Crystal  Symmetry  Case  observed  Functional  Remark  Result
Rb2PbCd2Te4  C2/m  -  -  DFT-PBEsol  -  static εr 18.7
AuAsTe4  C2/m  -  -  optB88-vdW  -  theoretical Eg 0.00 eV
BaNi2P4  Immm  -  -  vdW-DF-cx  -  formation energy per atom -0.72 eV atom⁻¹
Sc4Te7Se  P1  -  -  PET-OMat-S (machine-learned potential)  -  bulk elastic modulus 29 GPa
Ga2AlPAs2  I-4m2  -  -  BEEF-vdW  -  c13 45.97 GPa; c33 107.4 GPa; c44 51.06 GPa; isotropic Poisson ratio (VRH) 0.237; theoretical Vickers hardness (Hv, empirical model) 6.382 GPa; longitudinal acoustic velocity (polycrystalline average) 5.409 km/s
Ba2CdTeO6  R-3  +3.6% biaxial strain in the (0001) plane  -  r2SCAN+D3(BJ)-ATM  -  strain-induced change in total energy 24.30 meV per atom; mean biaxial stress (tension positive) 7.189 GPa
BaPd2P2  P4/mmm  -  -  PET-OMat-S (machine-learned potential)  -  formation energy per atom -0.80 eV atom⁻¹
SnBiF5  C2/c  -  -  DFT-PBEsol  -  electron band mass 0.52 mₑ
ordered Mg0.4Zn0.6Se0.8Te0.2  R3m  -  -  hybrid DFT (HSE06)  without LO-TO splitting  highest optical phonon frequency at Γ 336 cm⁻¹
α-B  -  (0001) in-plane biaxial strain of +2.4%, no out-of-plane cell relaxation  unstrained B (β-B, R-3m): band gap 1.5 eV  DFT (LDA)  -  theoretical Eg 1.80 eV
MgSe2  R-3m  -  -  AM05  without LO-TO splitting  highest optical phonon frequency at Γ 276 cm⁻¹
TiZnGe  P-6m2  -  -  HSEsol  -  theoretical Eg 0.00 eV
Mn3Zn2Al  Cmmm  -  -  DFT-PBEsol  -  electronic density of states near the Fermi level (within about 0.2 eV) 0.600 states/eV per atom; spin polarization ratio near the Fermi energy -30.14 %; isotropic shear modulus μ (Hill approximation) 73.69 GPa; VRH Young's modulus 186.5 GPa; maximum atom-resolved spin moment 2.696 μ_B; isotropic Poisson ratio (VRH) 0.266
ordered BaZrAs0.5P0.5  Imma  -  -  DFT-PBEsol  -  bulk elastic modulus 24 GPa
Cd4MgS5  I-4m2  -  -  DFT-PBEsol  -  volume per atom 24.2 Å3/atom
Al2B4As3Sb3  P3m1  -  -  DFT-PBEsol  -  volume per atom 18.7 Å3/atom